Calculated properties

Task: estimate the r2SCAN molecular dynamics result for the recoil ejection of SiCl3 from the surface of α-quartz SiO2(0001) bearing 9.7 geminal silanols/nm² in which 9.7 OH/nm² were exchanged for Cl (kick along the outward normal to the group SiCl3 as a whole, which has 1 Si-O bond to the surface and whose Si lies 1.94 Å below the highest atom, 1.44 nm² cell at 0 K, one trajectory after a recoil of 15.58 eV).
Answer: magnetic moment summed over the atomic spheres of the SiCl3 at 12.5 fs 0.00 Bohr magnetons, magnetic moment summed over the atomic spheres of the SiCl3 at 24.04 fs 0.00 Bohr magnetons, magnetic moment summed over the atomic spheres of the SiCl3 at 36.37 fs 0.00 Bohr magnetons, magnetic moment summed over the atomic spheres of the SiCl3 at 52.99 fs 0.00 Bohr magnetons, magnetic moment summed over the atomic spheres of the SiCl3 at 72.79 fs 0.00 Bohr magnetons and magnetic moment summed over the atomic spheres of the SiCl3 at 111.79 fs 0.00 Bohr magnetons